Simulation summary

DFT-r2SCAN predicts that the (010) surface of MnSi4P4 (P1) (ending in P over Si) has a workfunction of 4.88 eV.
DFT-HSE06 predicts that Te$_{2}$SeO$_{7}$ (110) (Pmn2$_{1}$) (terminated by O over O and O, from the bulk band edges) has an E$_{vac}$ − E$_{VBM}$ of 8.19 eV.
DFT-HSE06 gives the (F$_\text{O}$–Sr$_\text{Hf}$) defect complex in ferroelectric orthorhombic hafnia (remark: shallow levels aren't counted) a most negative stable charge state of -3 e.
PBE0 gives the (Ag$_\text{Zn}$–Cl$_\text{O}$) defect complex in wurtzite zinc oxide an E$_{bind}$ (positive means attraction) for (Ag$_\text{Zn}$-Cl$_\text{O}$)$^{1+}$ from Ag$_\text{Zn}^{0}$ + Cl$_\text{O}^{1+}$ of 0.41 eV and an E$_{bind}$ (positive means attraction) for (Ag$_\text{Zn}$-Cl$_\text{O}$)$^{0}$ from Ag$_\text{Zn}^{1-}$ + Cl$_\text{O}^{1+}$ of 0.81 eV.
DFT-r2SCAN gives Cu$_{7}$YO$_{12}$ (100) (Im-3) (terminated by a half-occupied layer of Cu over 2 O) an occupied surface-state energy referenced to the valence band top of 0.20 eV, a depth of empty surface states below the conduction band minimum of 0.13 eV and an average surface stress (f$_{xx}$ + f$_{yy}$)/2 (positive in tension) of 0.1 N/m.
r2SCAN with HSE06 band edges predicts that the point defect C$_\text{O}$ in zirconium pyrophosphate (Pnnm) (site 2c at 0 0.5 0) (remark: further charges may be stable; The perfect crystal gains by a distortion that a defect or a carrier set off in another calculation, so it is probably unstable at 0 K, and these numbers are for the undistorted form) has a (2+/0) level relative to the valence band maximum of 2.21 eV, a (2+/0) level's depth below the conduction band minimum of 3.86 eV, a (0/1-) level relative to the valence band maximum of 3.77 eV, a (0/1-) level's depth below the conduction band minimum of 2.31 eV, a (1-/2-) level relative to the valence band maximum of 5.00 eV and a (1-/2-) level's depth below the conduction band minimum of 1.07 eV.
r2SCAN with HSE06 band edges gives Cr on Zn's site in La3ZnAlS7 (P63) (remark: further charges may be stable) a ZPL position for hole capture by a center of charge -1 of 2.14 eV, a lattice relaxation energy for hole capture by the -1 charge state of 0.72 eV, a mean energy of the phonons coupled to hole capture by a centre of charge -1 of 19 meV, a lower-bound estimate of the Huang–Rhys parameter S for hole trapping in charge state -1 of 37.7, a classical activation energy for non-radiative capture of a hole by the defect with charge -1 of 0.70 eV and an emission maximum assuming radiative hole capture by a center of charge -1 of 1.42 eV.
r2SCAN with HSE06 band edges predicts that Nd on La's site in LaAg3P2S8 (C2/c) (in the growth that favours it most) has an energy of formation for net charge 0 with the electron chemical potential at the VBM of -0.06 eV.
DFT-r2SCAN predicts that a random solid solution of Hf$_{2}$Ge$_{0.25}$Si$_{0.75}$ (I4/mcm) has an average Hf–Ge bond length of 2.81 Å, an average Hf–Si bond length of 2.80 Å, an average NN distance d(Ge–Ge) of 2.67 Å, an average Ge–Si bond length of 2.62 Å and an average NN distance d(Si–Si) of 2.58 Å.
DFT-r2SCAN gives Ga$_{3}$Li$_{4}$Si$_{3}$O$_{12}$Br sodalite (110) (terminated by a half-occupied layer of Li$_{2}$Br over O, from the bulk band edges) a conduction band minimum below the vacuum level of 3.30 eV.
DFT-HSE06 gives the point defect V$_\text{In}$ in InGeS$_{3}$ (P-31m) (remark: further charges may be stable) a (2-/3-) level relative to the valence band maximum of 1.39 eV and a (2-/3-) level's depth below the conduction band minimum of 0.52 eV.
DFT-r2SCAN gives VBiCa$_{2}$O$_{6}$ (010) (Cmc2$_{1}$) (terminated by a half-occupied layer of O over VO) an average surface stress (f$_{xx}$ + f$_{yy}$)/2 (positive in tension) of 0.5 N/m.